Computed values

Q: What does Quantum ESPRESSO (PBE, equivalent core) give for the dimerized surface with H–Si–O–Si(NH)–H bonding?
A: The core-level shift (CLS) of O 1s is -0.49 eV and the shift in 2p binding energy of the Si atom on the right is 1.44 eV.